Q: What does DFT (r2SCAN) give for a HoCr4Al8(100) slab [I4/mmm] (remark: on the Al side of (100), next to Al and Cr)?
A: The energy of H2's fragments side by side in r2SCAN is -1.18 eV.

Q: What does DFT (r2SCAN) give for an Ag2GeTe2Se(100) slab [Cmc2_1] (remark: on (100), next to Ge and Se)?
A: The energy of H2's fragments side by side in r2SCAN is 0.78 eV and the transition-state energy for splitting H2 in r2SCAN is 1.34 eV.

Task: estimate the DFT (r2SCAN) result for the (10-10) surface of Sc3GaN2 [P63/mmc] (remark: on (10−10), next to Ga and Sc).
Answer: energy of H2's fragments side by side in r2SCAN -0.65 eV

Task: estimate the DFT (r2SCAN) result for a chalcopyrite BeGeP2(110) slab (remark: on (110), next to Ge and P).
Answer: energy of H2's fragments side by side in r2SCAN -1.42 eV

Task: estimate the DFT (r2SCAN) result for the (001) surface of BaCu3O4 [Cmmm] (remark: on (001), next to Cu and O).
Answer: energy of H2's fragments side by side in r2SCAN 0.17 eV

Task: estimate the DFT (r2SCAN) result for a HfMoNi6(0001) slab [P-6m2] (remark: on the MoNi3 side of (0001), next to Mo and Ni).
Answer: energy of H2's fragments side by side in r2SCAN -1.22 eV

Q: What does DFT (r2SCAN) give for a SrPdAl6(001) slab [P4/mmm] (remark: on (001), next to Al)?
A: The energy of H2's fragments side by side in r2SCAN is -1.31 eV.

Q: What does DFT (r2SCAN) give for a zinc-blende Ge0.5Si0.5(110) slab (remark: on (110), next to Ge and Si)?
A: The energy of H2's fragments side by side in r2SCAN is -1.45 eV.

Task: estimate the DFT (r2SCAN) result for a Cu2MgSiTe3S(010) slab [Cm] (remark: on (010), next to Cu, Mg and Te).
Answer: energy of H2's fragments side by side in r2SCAN 0.26 eV

Q: What does DFT (r2SCAN) give for the (130) surface of Hf4GaN2 [Cmcm] (remark: on (130), next to Ga and Hf)?
A: The energy of H2's fragments side by side in r2SCAN is -1.86 eV.

Q: What does DFT (r2SCAN) give for a Mg2Pd4CdTl(041) slab [Pbam] (remark: on (041), next to Pd)?
A: The energy of H2's fragments side by side in r2SCAN is -0.75 eV.

Q: What does DFT (r2SCAN) give for a Sc2GaAs(100) slab [Cmcm] (remark: on (100), next to Sc)?
A: The energy of H2's fragments side by side in r2SCAN is -2.36 eV.

Task: estimate the DFT (r2SCAN) result for an AgAl3As2Te2(001) slab [P-4m2] (remark: on (001), nearest to Ag and Te).
Answer: energy of H2's fragments side by side in r2SCAN 1.58 eV

Task: estimate the DFT (r2SCAN) result for a Mg5In2(110) slab [Ibam] (remark: on (110), next to Mg).
Answer: energy of H2's fragments side by side in r2SCAN -0.15 eV

Q: What does DFT (r2SCAN) give for a tetragonal SrMoO4(001) slab (remark: on (001), next to Mo and O)?
A: The energy of H2's fragments side by side in r2SCAN is 0.84 eV.

Task: estimate the DFT (r2SCAN) result for a Sr3Mg16(0001) slab [P6_3/mmc] (remark: on the Sr3Mg4 side of (0001), next to Mg and Sr).
Answer: energy of H2's fragments side by side in r2SCAN -1.42 eV

Task: estimate the DFT (r2SCAN) result for a Mo5Mn6Si8(100) slab [Pnma] (remark: on (100), next to Mo and Si).
Answer: energy of H2's fragments side by side in r2SCAN -0.82 eV

Q: What does DFT (r2SCAN) give for a Ta2Si(101) slab [I4/mcm] (remark: on (101), nearest to Si and Ta)?
A: The energy of H2's fragments side by side in r2SCAN is -1.01 eV.

Q: What does DFT (r2SCAN) give for the (001) surface of Cu2BeSnS4 [I-42m] (remark: on (001), next to Cu and S)?
A: The energy of H2's fragments side by side in r2SCAN is 1.52 eV.

Q: What does DFT (r2SCAN) give for a CeMnSn(100) slab [C2/m] (remark: on (100), next to Ce and Sn)?
A: The energy of H2's fragments side by side in r2SCAN is 0.00 eV.

Task: estimate the DFT (r2SCAN) result for the (001) surface of Mg2AgAl [Cmcm] (remark: on (001), next to Ag, Al and Mg).
Answer: energy of H2's fragments side by side in r2SCAN -0.33 eV

Q: What does DFT (r2SCAN) give for a Zr6FeGa2(11-20) slab [P-62m] (remark: on the first side of (11−20), next to Fe and Zr)?
A: The energy of H2's fragments side by side in r2SCAN is -1.73 eV.

Task: estimate the DFT (r2SCAN) result for the (111) surface of YNiB4 [I4/mmm] (remark: on (111), next to B, Ni and Y).
Answer: energy of H2's fragments side by side in r2SCAN -1.30 eV

Task: estimate the DFT (r2SCAN) result for the (100) surface of Sc6Ga2N [Fm-3m] (remark: on the Sc4N side of (100), next to Sc).
Answer: energy of H2's fragments side by side in r2SCAN -2.24 eV